| crystal | space group | system | functional | result |
|---|---|---|---|---|
| Zn4Zr3Mg(116) | I4/mmm | - | DFT (r2SCAN) | surface energy σ 1.71 J/m^2 |
| Ti3CAs | Cmcm | - | DFT (r2SCAN) | shear elastic modulus 112 GPa; E 277 GPa |
| Al11O15N | P1 | - | DFT (r2SCAN) | compression modulus 220 GPa |
| V4CaO9 | P4/n | - | hybrid DFT (HSE06) | calculated VBM–CBM gap 4.03 eV |
| VPtO4 | Cmmm | - | r2SCAN+U+rVV10 | largest atomic magnetic moment 0.83 μB; magnetization 0.00 T; energy of the lowest non-ferromagnetic order relative to the ferromagnetic state -17 meV per magnetic atom |
| BaNb4O6 | P4/mmm | double counting: fixed, bands: pbesol, kelvin: 600 | PBEsol+DMFT at 600 K with no U on the anions and a fixed double counting, paramagnetic | DMFT gap in the paramagnetic phase 0.0 eV; DMFT mass renormalization 1.11; Sommerfeld coefficient γ per formula unit from DMFT 8.6 mJ/(mol K²); maximum persistent local moment μ_loc (one Cartesian component, paramagnetic DMFT) 0.13 μB; max. local √⟨m_z²⟩ (DMFT) 1.588 μB |
| TlI | Fm-3m | - | the RPA on a second structure type (on r2SCAN's orbitals) | RPA relative energy of the zinc-blende phase 187 meV atom⁻¹ |
| Ni3Nb3C | Fd-3m | - | DFT (r2SCAN) | compression modulus 219 GPa |